| formula | symmetry | system | functional | remark | result |
|---|---|---|---|---|---|
| Co2Ga2Sn | P-3m1 | (0001) surface, ending in Ga over Co | r²SCAN | - | local moment on the cobalt atoms nearest the surface 0.87 μB |
| CaMoO5Si | No. 15 | (100) surface plane, O termination above O and CaMoSiO | r2SCAN+U | - | local moment on the molybdenum atoms nearest the surface 1.07 μB |
| C24H32CuN4O6 | P-1 | (111) surface, ending in H over half a plane of H, C (out of CH), C (out of CH), H, half a plane of C, C, H, H (out of CH), H (out of CH), C, CO, half a plane of H and C2H3ON | r2SCAN+rVV10 | - | local moment on the copper atoms nearest the surface 0.66 μB |
| Rb2Cu(H2P2O7)2·2H2O | No. 2 | (010) surface plane, a half-occupied layer of O termination above H | r²SCAN | - | local moment on the copper atoms nearest the surface 0.74 μB |
| B4MnNd | No. 55 | (110) surface plane, NdB termination above B | r²SCAN | 4f moments left out | local moment on the manganese atoms nearest the surface 2.32 μB |
| CrF5Rb2 | No. 62 | (001) surface plane, Rb termination above F | r2SCAN+U | - | local moment on the chromium atoms nearest the surface 2.36 μB |
| AuEuSb | No. 194 | (10-10) surface plane, a half-occupied layer of Eu termination above AuSb | r2SCAN+rVV10 | - | local moment on the europium atoms nearest the surface 6.89 μB |
| B3Mn2 | No. 63 | (001) surface plane, B3Mn2 termination above B3Mn2 | r²SCAN | - | local moment on the manganese atoms nearest the surface 3.20 μB |
| Rb4Fe2O5 | C2/c | (11-1) surface, ending in RbO over Rb | r2SCAN+U | - | local moment on the iron atoms nearest the surface 3.60 μB |
| MnAl6 | Cmcm | (110) surface, ending in Al over 2 Al | r²SCAN | - | local moment on the manganese atoms nearest the surface 2.68 μB |
| monoclinic Cr3Se4 | No. 12 | (20-1) surface plane, Se termination above Cr | r²SCAN | - | local moment on the chromium atoms nearest the surface 3.19 μB |
| CaMnSb2 | P4/nmm | (001) surface, ending in half a plane of Sb over Ca | r2SCAN+rVV10 | - | local moment on the manganese atoms nearest the surface 4.00 μB |
| B2FeMnO6 | No. 2 | (102) surface plane, O termination above O and MnFeB2O2 | r2SCAN+U | - | local moment on the manganese atoms nearest the surface 3.29 μB; local moment on the iron atoms nearest the surface 3.89 μB |
| MnO6Sr2Ti | No. 225 | (110) surface plane, a half-occupied layer of O termination above Sr2MnTiO2 | r2SCAN+U | - | local moment on the manganese atoms nearest the surface 2.37 μB |
| AuF6Fe | No. 148 | (11-20) surface plane, F termination above F and F | r2SCAN+U | - | local moment on the gold atoms nearest the surface 0.02 μB; local moment on the iron atoms nearest the surface 3.79 μB |
| MnInGaF6 | P312 | (0001) surface, ending in half a plane of In over 3 F | r2SCAN+U | - | local moment on the manganese atoms nearest the surface 4.24 μB |